According to DD-PBE0 on HSE06 geometries, Ga on Ge's site next to a vacancy of Ge in diamond-cubic Ge (space group Fd-3m) (at the measured lattice, charge -2, spin 1/2, about Cs symmetry, nucleus: Ge with 3 Ge at 2.49 to 2.52 Å, with the most spin, mean of 2 alike) (remark: probably depends on the cell's size; sensitive to the k-mesh; the isotropic part lacks core polarization) has an isotropic ⁷³Ge hyperfine coupling a of -126 MHz and an axial ⁷³Ge hyperfine coupling b (A∥ = a + 2b) of -5.43 MHz.